Calculated properties

r²SCAN run on titanium copper antimonide Ti10CuSb5 in I422 finished: spectral position of the reflectivity minimum = 480 nm, minimum reflectance of the dip = 40 %
r2SCAN+U+rVV10 run on sodium thallium manganese chloride NaTlMnCl4 in P21/m finished: electric field gradient (EFG) Vzz at sodium nuclei = -0.53 ×10²¹ V/m², quadrupole asymmetry parameter for sodium = 0.43, Na NQCC (absolute value) = 1.34 MHz, highest nuclear quadrupole resonance frequency of sodium = 0.690 MHz, electric field gradient (EFG) Vzz at thallium nuclei = -7.49 ×10²¹ V/m², quadrupole asymmetry parameter for thallium = 0.47
r²SCAN run on hafnium titanium germanide Hf2Ti3Ge4 in P21/c finished: bulk resistivity times mean free path along the axis where the product is largest = 24.8 ×10⁻¹⁶ Ω m²
r²SCAN run on francium technetium fluoride Fr2TcF7 in C2/c finished: shortest Tc–F distance = 1.92 Å, shortest Fr–F distance = 2.97 Å
r²SCAN run on zirconium lead silicide Zr5Pb3Si in P63/mcm finished: reflectivity at 450 nm = 45 %, reflectivity at 550 nm = 50 %, reflectivity at 633 nm = 53 %, reflectivity at 650 nm = 54 %
r2SCAN+rVV10 run on chromium hafnium telluride CrHfTe4 in P2/m finished: V/N = 28 Å³/atom
r²SCAN run on intermetallic Hf2ZrFe9 in R-3m finished: Hf-5d N(EF) per eV per Hf atom = 0.33, Zr-4d N(EF) per eV per Zr atom = 0.37, Fe-3d N(EF) per eV per Fe atom = 0.30
r²SCAN run on ThInH in Cmcm finished: Th-6d N(EF) per eV per Th atom = 0.52, Th-5f N(EF) per eV per Th atom = 0.20, In-5s N(EF) per eV per In atom = 0.014, In-5p N(EF) per eV per In atom = 0.11, H-1s N(EF) per eV per H atom = 0.012
r2SCAN shifted to the HSE06 gap+SOC run on β-BiAgSe2 finished: refractive index in the long-wavelength limit = 4.71, ε_inf = 22.2, refractive index at 589 nm = 5.99, long-wavelength Δn = 0.284, birefringence at a wavelength of 589 nm = 0.402, direct absorption onset at α = 1 μm⁻¹ = 1.00 eV
r²SCAN run on Co3CuSb12 in R-3 finished: shortest Co–Sb distance = 2.51 Å, shortest Cu–Sb distance = 2.64 Å
r²SCAN run on intermetallic Hf3Zn2Ga2 in Immm finished: heat of formation = -0.4 eV/atom
r²SCAN run on Fe4SrP12 skutterudite finished: shortest Fe–P distance = 2.26 Å, shortest Sr–P distance = 3.01 Å